compound	symmetry	system	functional	remark	diffusion barrier in the (001) plane without zero-point correction [eV]	ZPE-corrected diffusion barrier in the (001) plane [eV]
Ru2Al3	I4/mmm	P migration by the interstitial mechanism	r2SCAN meta-GGA	not checked against measurements	1.24	1.22
V2AlC (vanadium aluminum carbide)	P6_3/mmc, no. 194	diffusion of interstitial boron	r2SCAN meta-GGA	not checked against measurements	0.79	0.78